Computed values

Calculations on fcc Al symmetric tilt Σ5 (210)/[001] GB with Pb solute (most compressed Al substitutional site, solute coverage 1/0.89 nm⁻²) with r2SCAN meta-GGA (remark: this method missed its lab check) yield a segregation energy relative to a substitutional site in bulk Al (negative = favorable segregation) of -0.05 eV.